At the PET-MAD-S 1.6 (machine-learned potential) level, PbSbAsO6 in P312 (+2% biaxial strain in the (0001) plane, other dimensions held) shows an E_strained − E_unstrained of 12.04 meV per atom and an average of the two in-plane principal stresses (tension taken as positive) of 6.713 GPa. At the PET-MAD-S 1.6 (machine-learned potential) level, CoAgZn2 in P4/mmm (+1% biaxial strain in the (001) plane) shows an E_strained − E_unstrained of 0.427 meV per atom and an average of the two in-plane principal stresses (tension taken as positive) of 0.491 GPa. According to PET-OMat-S (machine-learned potential), Au2PbP2 in Cmcm (+0.75% biaxial strain in the (010) plane) has an E_strained − E_unstrained of 1.089 meV per atom and an average of the two in-plane principal stresses (tension taken as positive) of 1.071 GPa. At the LDA level, In3BAs4 in Pm (+4.5% uniaxial strain along [010], other dimensions held) shows an E_strained − E_unstrained of 13.97 meV per atom and a longitudinal stress in uniaxial tension (+) or compression (−) of 4.067 GPa.